monoclinic Ce2Mo2C3 in C2/m, (001) surface plane, outermost layer C, subsurface Ce by DFT (r2SCAN) => work function 2.21 eV